Ca3Cu2Al7 in C2/m, Fe substituting for Cu, 1 in 6
functional: MACE-MPA-0 (machine-learned potential)
substitutional energy: 0.4 eV

Ta4Ba3O12 in No. 229, sulfur atom occupying an oxygen lattice site (SO), 4.17% S substitution
functional: r2SCAN
length of lattice vector a: 8.147 Å
mean distance between the dopant and its 2 nearest neighbours: 2.325 Å
change in cell volume per atom: 2.107 %

SnAgY2 in No. 123, copper atom occupying a silver lattice site (CuAg), 1 of 8 replaced
functional: r2SCAN
mean density of states in a window of roughly ±0.4 eV centred on EF: 0.604 states/eV per atom
spin polarization around the Fermi energy: 21.64 %
total spin magnetic moment of the cell: 3.902 Bohr magnetons
largest on-site spin moment: 0.169 Bohr magnetons

tungsten (W), lead at a substitutional site (PbW), 1 of 54 replaced
functional: SevenNet-0 (machine-learned potential)
substitutional energy: 2.6 eV

(010) Al5Ag3 surface in No. 8, 7.3-Å-thick slab
functional: HSE06
remark: doubtful: it includes the strain energy of another functional's geometry
surface energy per unit area: 1.0 J/m²

AgCoZr4 in No. 123, neutral silver monovacancy (VAg), 24-atom supercell, referenced to the pure elements
functional: r²SCAN+rVV10
remark: doubtful: it includes the strain energy of another functional's geometry
formation enthalpy: 1.7 eV

CdSn4Te5 in I4/mmm, neutral Cd-on-Te antisite (next to 4 Cd and 2 Sn), 50-atom cell
functional: r2SCAN
mean density of states in a window of roughly ±0.4 eV centred on EF: 0.186 states/eV per atom

Al5NiTi in No. 123, platinum atom occupying a nickel lattice site (PtNi), 1 of 4 replaced
functional: LDA
remark: doubtful: it includes the strain energy of another functional's geometry
substitutional energy: -0.7 eV

(101) RuBaP surface in No. 129, 11.2-Å-thick slab
functional: HSE06
mean density of states in a window of roughly ±0.2 eV centred on EF: 0.541 states/eV per atom

(100) AuV5 surface in No. 65, 6.5-Å-thick slab
functional: r2SCAN
surface energy per unit area: 2.6 J/m²

Zn4STeSe2 in Pm
functional: Stillinger-Weber (force field)
volume per atom: 24 A^3/atom

IrS2O8 in No. 12, chlorine atom occupying an oxygen lattice site (ClO) (site 1 of 3), 1 of 24 replaced
functional: AK13
total spin magnetic moment of the cell: 2 Bohr magnetons
largest on-site spin moment: 0.624 Bohr magnetons